## GaN (space group P6₃mc, No. 186), WZ structure, constant hydrostatic P = 8 GPa, tension ∥ [21̄1̄0], other σij relaxed, σ and ε referenced to the hydrostatic state at P
GGA-PBEsol results
true tensile stress at 1% strain: 2.87 GPa
true tensile stress at 2.5% strain: 7.01 GPa
true tensile stress at 5% strain: 13.4 GPa
true tensile stress at 7.5% strain: 19.2 GPa
true tensile stress at 10% strain: 24.2 GPa
true tensile stress at 12.5% strain: 28.4 GPa

## Si (space group Fd3̄m, No. 227), ordered B-for-Si substitution (1 per 16 Si sites), charge-neutral Si₁₅B cell with F4̄3m symmetry, under [111] uniaxial tensile stress, remaining stresses zero
GGA-PBEsol results
true tensile stress at 1% strain: 1.48 GPa
true tensile stress at 2.5% strain: 3.73 GPa
true tensile stress at 5% strain: 7.57 GPa
true tensile stress at 7.5% strain: 11.3 GPa
true tensile stress at 10% strain: 14.9 GPa
true tensile stress at 12.5% strain: 17.8 GPa

## AlN (space group P63mc), ordered alloy with C on 1 of 8 N sites, wurtzite structure, neutral Al8N7C cell of symmetry Cm, in tension along [0001], other stresses relaxed
GGA-PBEsol results
remark: the cell distorts with no load, and only one orientation of that was followed
true tensile stress at 15% strain: 38.9 GPa
true tensile stress at 17.5% strain: 37.9 GPa

## TiN (space group Fm3̄m, No. 225), tensile loading in the [111] direction, uniaxial stress state
GGA-PBEsol results
remark: past the first instability in r2SCAN
true tensile stress at 17.5% strain: 67.0 GPa
true tensile stress at 20% strain: 74.5 GPa
true tensile stress at 22.5% strain: 81.3 GPa
true tensile stress at 25% strain: 87.4 GPa
true tensile stress at 27.5% strain: 92.9 GPa
true tensile stress at 30% strain: 97.8 GPa

## GaAs (space group F-43m), under a constant hydrostatic tension of 2 GPa, in tension along [111], other stresses relaxed, stress and strain counted from the hydrostatic state
RPBE results
true tensile stress at 1% strain: 0.97 GPa
true tensile stress at 2.5% strain: 2.39 GPa
true tensile stress at 5% strain: 4.41 GPa
true tensile stress at 7.5% strain: 6.00 GPa
true tensile stress at 10% strain: 7.01 GPa
true tensile stress at 12.5% strain: 7.30 GPa

## CoSi₂ (space group Fm3̄m, No. 225), fluorite structure, [100] tension at a constant hydrostatic pressure of 4 GPa, other stress components relaxed, stress and strain relative to the hydrostatic state
RPBE results
remark: past the first instability in r2SCAN
true tensile stress at 45% strain: 36.9 GPa
true tensile stress at 47.5% strain: 37.7 GPa
true tensile stress at 50% strain: 38.2 GPa
true tensile stress at 52.5% strain: 38.6 GPa
true tensile stress at 55% strain: 38.9 GPa
true tensile stress at 57.5% strain: 39.0 GPa

## NiAl (space group Pm3̄m, No. 221), tensile loading in the [100] direction, uniaxial stress state
RPBE results
remark: past the first instability in r2SCAN
true tensile stress at 55% strain: 35.7 GPa
true tensile stress at 57.5% strain: 36.0 GPa
true tensile stress at 60% strain: 35.9 GPa
true tensile stress at 62.5% strain: 35.6 GPa
true tensile stress at 65% strain: 35.1 GPa

## Cu (space group Fm3̄m, No. 225), tensile axis [100], superimposed isotropic tension held at 2 GPa, remaining stresses relaxed, with the hydrostatically expanded crystal as the stress and strain reference
RPBE results
remark: past the first instability in r2SCAN
true tensile stress at 27.5% strain: 18.6 GPa
true tensile stress at 30% strain: 19.2 GPa
true tensile stress at 32.5% strain: 19.5 GPa
true tensile stress at 35% strain: 19.6 GPa
true tensile stress at 37.5% strain: 19.5 GPa
true tensile stress at 40% strain: 19.2 GPa

## RuAl (space group Pm3̄m, No. 221), one-dimensional strain normal to (100), laterally clamped
RPBE results
remark: past the first instability in r2SCAN
true tensile stress at 18% strain: 30.5 GPa
true tensile stress at 21% strain: 31.8 GPa

## InP (space group F4̄3m, No. 216), tensile axis [111], superimposed isotropic tension held at 2 GPa, remaining stresses relaxed, with the hydrostatically expanded crystal as the stress and strain reference
r²SCAN results
true tensile stress at 1% strain: 1.06 GPa
true tensile stress at 2.5% strain: 2.61 GPa
true tensile stress at 5% strain: 5.03 GPa
true tensile stress at 7.5% strain: 7.15 GPa
true tensile stress at 10% strain: 8.83 GPa
true tensile stress at 12.5% strain: 9.90 GPa